We ran PBEsol ΔSCF on r2SCAN+rVV10 geometries on a surface Mo atom (bonded to 10 Mo, and to N of the adsorbate; 0.1 Å above the adsorbate-free surface's top heavy atom) beside intact adsorbed SiMe3(NHSiMe3) on clean Mo(110) (coverage 0.89 per nm²) (remark: its lab check passed, but had no case like this) and found that its core-level Mo 3d5/2 binding energy (from the Fermi level, calibrated to one measured line) is 227.80 eV and its core-level Mo 3d5/2 binding-energy shift (relative to the substrate's own line) is -0.09 eV.